Computed values

r2SCAN meta-GGA run on CuCd2AlS4 (I-4) finished: E_f = -0.88 eV atom⁻¹